crystal, symmetry, method, result
tetragonal Rb2KTcO4, I-4, DFT (r2SCAN), length of lattice vector a 6.397 Å; unit-cell edge length c 7.850 Å; density 3.845 g cm⁻³; nearest-neighbor distance averaged over all atoms 2.167 Å; minimum nearest-neighbour distance 1.809 Å
monoclinic Sr4Sn4O11, Pm, hybrid DFT (HSE06), length of lattice vector a 5.779 Å; b 7.865 Å; unit-cell edge length c 5.815 Å; lattice angle β of the conventional cell 90.22 °